When the (100) SrScHfPt<sub>2</sub> surface in I-4m2 (6.8 Å film) is calculated with HSE06 hybrid DFT, the work function is 3.47 eV.
We ran HSE06 hybrid DFT on Na substituting for Sr in Ba4SrCa3 in P4/mmm (1 in 4) and found that its substitution energy is -0.09 eV.
When the (100) surface of Pb4Se3Te in Imm2 (9.3 Å film) is calculated with HSE06 hybrid DFT, the ionization potential is 4.50 eV.
We ran PBE0 on TaNO in I41md and found that its computed band gap is 3.32 eV. In the lab, TaNO (P21/c) shows a band gap of 2.5 eV.